Computed values

MoGeSi(010) in Cmmm, #65, t_film = 12.1 Å
functional: GGA-PBE
mean NN distance: 2.590 angstrom
film thickness (nucleus to nucleus): 11.25 angstrom
minimum interatomic distance: 2.415 angstrom

B1 indium nitride(001), t_film = 7.0 Å
functional: GGA-PBEsol
mean NN distance: 2.301 angstrom
film thickness (nucleus to nucleus): 4.609 angstrom
minimum interatomic distance: 2.298 angstrom

Ga3Al2Sb5(100) in Imm2, #44, t_film = 8.7 Å
functional: r²SCAN
mean NN distance: 2.648 angstrom
film thickness (nucleus to nucleus): 7.134 angstrom
minimum interatomic distance: 2.630 angstrom

YF3 (yttrium fluoride) in Pnma, #62, (010) slab, t_film = 6.9 Å
functional: GGA-PBE
mean NN distance: 2.220 angstrom
film thickness (nucleus to nucleus): 5.913 angstrom
minimum interatomic distance: 2.184 angstrom

CoSBr in Pmmn, #59, free-standing 2D crystal, 2 layers thick
functional: rev-vdW-DF2
mean NN distance: 2.287 angstrom
vertical height h between the lowest and highest atoms: 13.35 angstrom
avg. interlayer spacing: 7.931 angstrom

BaPtZnGa in R3m, (11-20) surface, 8.8 Å film
functional: GGA-PBEsol
mean NN distance: 2.684 angstrom
film thickness (nucleus to nucleus): 7.362 angstrom
minimum interatomic distance: 2.477 angstrom

W2S3Se in Cm, #8, free-standing 2D crystal, 1L nanosheet
functional: PBE+D3(BJ)
mean NN distance: 2.429 angstrom
vertical height h between the lowest and highest atoms: 3.312 angstrom
lattice constant a: 3.190 angstrom
b lattice parameter: 5.520 angstrom

Sb4SeSTe4 in Pm, #6, free-standing 2D crystal, 2 layers thick
functional: PBE+D3(BJ)
mean NN distance: 2.841 angstrom
vertical height h between the lowest and highest atoms: 17.51 angstrom
avg. interlayer spacing: 9.928 angstrom

IrCu(11-20) in R-3m, #166, t_film = 4.0 Å
functional: r²SCAN
mean NN distance: 2.511 angstrom
film thickness (nucleus to nucleus): 2.531 angstrom
minimum interatomic distance: 2.430 angstrom

SnCdSeTe(11-20) in R3m, #160, t_film = 6.4 Å
functional: GGA-PBEsol
mean NN distance: 2.723 angstrom
film thickness (nucleus to nucleus): 5.344 angstrom
minimum interatomic distance: 2.634 angstrom

SrPdPtAs2(110) in P4/nmm, #129, t_film = 8.9 Å
functional: GGA-PBEsol
mean NN distance: 2.610 angstrom
film thickness (nucleus to nucleus): 7.055 angstrom
minimum interatomic distance: 2.446 angstrom

tetragonal WSi2 in I4/mmm, (100) surface, 9.7 Å film
functional: GGA-PBE
mean NN distance: 2.574 angstrom
film thickness (nucleus to nucleus): 8.015 angstrom
minimum interatomic distance: 2.529 angstrom

HfSi (hafnium monosilicide) in P63/mmc, #194, (11-20) slab, t_film = 13.1 Å
functional: GGA-PBE
mean NN distance: 2.669 angstrom
film thickness (nucleus to nucleus): 11.26 angstrom
minimum interatomic distance: 2.614 angstrom

Hf2CN(10-10) in P-3m1, #164, t_film = 8.2 Å
functional: LDA
mean NN distance: 2.199 angstrom
film thickness (nucleus to nucleus): 6.837 angstrom
minimum interatomic distance: 2.154 angstrom

GaAs (gallium arsenide) in P63/mmc, #194, (11-20) slab, t_film = 5.6 Å
functional: GGA-PBE
mean NN distance: 2.530 angstrom
film thickness (nucleus to nucleus): 4.436 angstrom
minimum interatomic distance: 2.493 angstrom

TiAsI in P3m1, sheet, 2 layers
functional: rev-vdW-DF2
mean NN distance: 2.634 angstrom
vertical height h between the lowest and highest atoms: 9.475 angstrom
avg. interlayer spacing: 6.293 angstrom